{"formula": "Ti_3/β-Si₃N₄(101̄0) with surface NH₂ and NH densities of 4.5 and 4.5 nm⁻², respectively", "case": "lowest total energy among the structures sampled, no cluster-surface reaction", "xc": "PBEsol", "remark": "the same calculation in r2SCAN+rVV10 missed its lab check; may include a change of the surface itself; rests on an intact structure that is metastable against reacting with the surface; a cluster reacted with the surface in this method; the flat form isn't level", "binding energy per atom against isolated adatoms (positive if bound) [eV]": 1.67, "energy to detach one atom as an isolated adatom [eV]": 2.43, "energy per atom relative to the bulk metal [eV]": 2.32, "binding energy per atom against free atoms (positive if bound) [eV]": 3.50}
{"formula": "the aqueous cleavage of the Si-O bond of Si(CH3)(OH)2-OSi(OH)3 (a cluster model of a low-k organosilicate) by H3PO4 with H3O⁺", "case": "3 further explicit waters, etchant at 1 mol/L, its parts already together, associative path", "xc": "ωB97M-V/SMD//B3LYP-D4", "remark": "this method missed its lab check", "gas-phase electronic part of the Gibbs energy barrier at 25 °C [kJ/mol]": -13.1, "continuum solvation part of the Gibbs energy barrier at 25 °C [kJ/mol]": 14.2, "zero-point part of the Gibbs energy barrier at 25 °C [kJ/mol]": 16.6, "thermal enthalpy part of the Gibbs energy barrier at 25 °C [kJ/mol]": -1.5, "entropic (-TΔS) part of the Gibbs energy barrier at 25 °C [kJ/mol]": 62.4}
{"formula": "near-interface V_Ga-H defect in an Al₂SiO₅/GaN(0001) stack", "case": "3.5 Å deep in GaN, interface 1, Ga-face (0001) GaN/Al₂SiO₅", "xc": "HISS", "remark": "one site in one model; not checked against measurements", "binding energy (positive if bound) relative to a free H atom (charge 0 before and after) [eV]": 4.88, "binding energy (positive if bound) relative to a free H atom (charge -1 before and after) [eV]": 5.11, "binding energy (positive if bound) relative to a free H atom (charge -2 before and after) [eV]": 5.09, "binding energy (positive if bound) relative to a free H atom (Fermi level at the CBM of GaN) [eV]": 3.94}
{"formula": "aqueous-phase attack of the H₂PO₄⁻ ion that cleaves the Si–N bond of Si(NHSiH₃)₂(NH₂)-NHSiH₃ (a cluster representing silicon nitride)", "case": "plus 3 explicit H2O, etchant conc. 1 M, proceeding associatively", "xc": "ωB97M-V/C-PCM//B3LYP-D4", "remark": "this method missed its lab check", "Gibbs energy of the reactant complex relative to the separated reactants (25 °C) [kJ/mol]": 29.7, "Gibbs energy of the first transition state relative to the separated reactants (Si-O forms, 25 °C) [kJ/mol]": 50.7, "Gibbs energy of the first intermediate relative to the separated reactants (adduct, 25 °C) [kJ/mol]": 10.9, "Gibbs energy of the second transition state relative to the separated reactants (H transfer, 25 °C) [kJ/mol]": 27.8, "Gibbs energy of the second intermediate relative to the separated reactants (adduct, 25 °C) [kJ/mol]": 27.9, "Gibbs energy of the third transition state relative to the separated reactants (Si-N breaks, 25 °C) [kJ/mol]": 31.8}
{"formula": "non-crystalline Ga-Zn oxide of metal composition Ga:Zn = 5:1", "case": "Ga atom (with a share of the trapped electrons; neighbours O at 1.89, 1.90, 1.95 and 2.10 Å; nearest metal Ga at 2.38 Å; 1.45 Å from the defect) at an O vacancy with one H 3.9 Å away (charge -1; as H on metal; the missing O was bonded to 2 Ga and 2 Zn; the metals nearest to the vacant site are Ga at 1.4 Å, Ga at 1.7 Å, Ga at 2.1 Å, Ga at 3.0 Å and Ga at 3.6 Å)", "xc": "r²SCAN", "remark": "not checked against measurements; a learned potential made the glass; metals trap two of the electrons; without the cell's charged background, about 0.2 eV higher per unit of positive charge; with the core hole its sign may differ", "initial-state Ga 1s binding-energy shift (relative to its element's mean in the defect-free film) [eV]": -0.43, "initial-state Ga 1s binding-energy shift (relative to the same atom without the defect) [eV]": -0.41}
{"formula": "Mg impurity replacing Hf at the 180° DW on (100) in the polar o-phase (Pca2_1) of HfO₂", "case": "DW type: tetragonal pattern conserved with no polar-layer offset, charge: -2, defect position in nonpolar parent cell: (0, 0, 0), DW area per defect: 51 Å²", "xc": "LDA on r2SCAN+rVV10 geometries", "remark": "not checked against measurements; the fixed cell favours places midway through a step; uncorrected for its images' field, which can attract the wall", "binding energy to the wall (positive if they attract) [eV]": 0.030}
{"formula": "non-crystalline In-Ga oxide of metal composition In:Ga = 1:2", "case": "Ga atom (bonded to 5 O at 1.89 to 1.99 Å), defect-free, melt-quenched sample 6", "xc": "HSE06 on r2SCAN geometries", "remark": "such values missed their lab check; a learned potential made the glass; the sign means little, as η is near 1", "quadrupole coupling C_Q of ⁷¹Ga [MHz]": -11.7}
{"formula": "Si", "sg": "Fd3̄m", "case": "undissociated screw dislocation with interstitial Ar at its core,, Burgers vector 1/2⟨110⟩, line along ⟨110⟩, core structure: glide set, reconstructed with a double period, one defect per 15.4 Å of line", "xc": "HSE06 on r2SCAN geometries", "remark": "the same calculation in r2SCAN missed its lab check; the core shifts or is rebuilt, so it depends on the defects' spacing", "binding energy to the dislocation (positive if they attract, Fermi level 0.22 eV above the valence band) [eV]": 5.34, "binding energy to the dislocation (positive if they attract, Fermi level 0.95 eV above the valence band) [eV]": 5.41}
{"formula": "Al₇BN₈", "sg": "Cm", "case": "Cr-for-Al substitution, ordered compound, not a random alloy, Wyckoff site 4b, 4 × N at d_avg = 1.90 Å", "xc": "r²SCAN", "remark": "this charge state isn't settled", "distance from the Cr atom to its nearest neighbour, N (charge -2) [Å]": 2.06, "displacement of the Cr atom from the lattice site (charge -2) [Å]": 0.35}
{"formula": "Ni", "sg": "Fm-3m", "case": "free-standing 2.2 nm thick (111) film, 11 atomic layers, 300 K, current along [10-1]", "xc": "r2SCAN on rescaled PBEsol geometries", "remark": "not checked against measurements", "ballistic conductance per width [G₀/nm]": 43.4, "ballistic conductance per cross-sectional area [×10¹⁵ S/m²]": 1.52, "ratio to the bulk's ballistic conductance per area": 0.896, "ratio to the bulk's conductivity (at the same constant relaxation time)": 0.894, "share of the ballistic conductance in the majority spin channel [%]": 37}
{"formula": "PtAl₂", "sg": "Fm3̄m", "case": "isolated 0.63 nm thick (110) slab, 3-atomic-layer film with current flowing along [001] at 300 K", "xc": "RPBE on rescaled r2SCAN geometries", "remark": "not checked against measurements", "ballistic conductance per width [G₀/nm]": 7.04, "ballistic conductance per cross-sectional area [×10¹⁵ S/m²]": 0.861, "ratio to the bulk's ballistic conductance per area": 0.958, "ratio to the bulk's conductivity (at the same constant relaxation time)": 0.671}
{"formula": "bare (100) face of MgO", "case": "N atom (bonded to 2 C and Hf, and to Mg of the surface; one of 3 alike) of intact adsorbed Hf(NEtMe)4, adsorbate coverage of 0.71 per nm²", "xc": "PBEsol ΔSCF on r2SCAN+rVV10 geometries", "remark": "not checked against measurements", "core-level N 1s binding-energy shift (relative to N bonded to 2 C and Hf in gaseous Hf(NEtMe)4) [eV]": -0.47}
{"formula": "zincblende BN", "case": "pair made of a C-for-B substitution and an O-for-N substitution, charge +1, spin 1/2, about C3v symmetry, nucleus: B with 4 N at 1.55 to 1.60 Å, 2.57 Å from the atom with the most spin, mean of 6 alike", "xc": "HSE06", "remark": "in a test radical the isotropic part was over 25% off the all-electron value", "principal ¹¹B hyperfine value (smallest in size) [MHz]": 3.99, "principal ¹¹B hyperfine value (middle in size) [MHz]": 4.70, "principal ¹¹B hyperfine value (largest in size) [MHz]": 8.51, "core-polarization part of the isotropic ¹¹B hyperfine coupling [MHz]": -0.70}
{"formula": "non-crystalline In-Ga oxide of metal composition In:Ga = 3:1", "case": "O atom (bonded to 3 In and 1 Ga; 3.11 Å from the defect) at interstitial H (charge -1; as a hydroxyl; nearest metals Ga at 2.3 Å, Ga at 2.4 Å, In at 2.8 Å, In at 3.0 Å and In at 3.1 Å)", "xc": "r²SCAN", "remark": "not checked against measurements; a learned potential made the glass; it may ionize in a larger cell; metals trap two of the electrons, and in HSE06 such forms are almost never as stable as charge +1; without the cell's charged background, about 0.2 eV higher per unit of positive charge; with the core hole its sign may differ", "initial-state O 1s binding-energy shift (relative to its element's mean in the defect-free film) [eV]": -0.13, "initial-state O 1s binding-energy shift (relative to the same atom without the defect) [eV]": 0.01}
{"formula": "interstitial C near the interface of nitrided SiO2 on the polar faces of 4H-SiC", "case": "5.6 Å into the amorphous SiO2 from interface 1, the Si face, (0001), of 4H-SiC against nitrided SiO2, bonded to 1 O + 1 Si at charge +2, bonded to 1 O + 2 Si at charge -1", "xc": "HSE06", "remark": "one site in one model; includes a wider rearrangement of the stack; this method missed its lab check", "effective correlation energy U (charge 0) [eV]": 3.36}
{"formula": "O/Ir(111) at θ = 1/4 ML, fcc hollow sites, (2×2)", "case": "band of the skeletal bend at CH bonded to two C and Ir (the 2nd highest in wavenumber of 4 such; one mode per cell) at the reacting site after the step RuCp2 → Ru(C5H5)* + C5H5*, 1.0 nm² supercell", "xc": "r2SCAN+rVV10", "remark": "the product may have lower forms", "share of the named motion in the band [%]": 75}